DFT results

[ωB97X-D3(BJ)] addition reaction MoOCl4 + BH3 → MoH(BH2O)Cl4 in the gas phase (remark: a species has a lower, rearranged form): distance in the product between the formerly bonded B and H atoms = 4.32 Å, B-H Mayer BO (cleaved bond, product) = 0.00, newly formed Mo–H bond distance in the product = 1.62 Å, Mayer bond order of the new Mo-H bond in the product = 0.84, newly formed B–O bond distance in the product = 1.35 Å, Mayer bond order of the new B-O bond in the product = 1.10
[ωB97X-D3(BJ)] gaseous BH(OEt)⁻, singlet, anion of: ethoxohydridoboron: r(B-H) (center to ligand) = 1.250 Å, B–O separation = 1.405 Å, bond angle ∠(H–B–O) = 104 °
[ωB97X-D3(BJ)] gaseous BHFCl⁻, doublet, anion of: chlorofluoroborane (remark: the ion is at best metastable): B–H separation = 1.216 Å, B–F separation = 1.398 Å, B–Cl separation = 1.910 Å, bond angle ∠(Cl–B–F) = 110 °, bond angle ∠(Cl–B–H) = 111 °, bond angle ∠(F–B–H) = 115 °
[ωB97X-D3(BJ)] gaseous BH(OiPr)⁺, singlet, cation of: hydrido(isopropoxo)boron: r(B-H) (center to ligand) = 1.175 Å, B–O separation = 1.209 Å, bond angle ∠(H–B–O) = 180 °